1. ordered Hf0.75Zr0.25N (P6_3/mmc): the Boltzmann equation for a metal (on r²SCAN's electron-phonon coupling, with PBEsol's spin-orbit correction) electron mean free path λ at room temperature (r2SCAN, with any SOC correction) 4.8 nm, r2SCAN electron-phonon resistivity at room temperature, SOC-corrected where applicable 47.21 uOhm cm, ρ(300 K) for 8 nm × 8 nm wire (r2SCAN, SOC-corrected where applicable) 46.1 uOhm cm, Drude relaxation time at room temperature (r2SCAN, with any spin-orbit correction) 6.7 fs, resistivity anisotropy ρ_max/ρ_min 1.85, smallest principal value of the phonon-limited resistivity tensor at room temperature 32.73 uOhm cm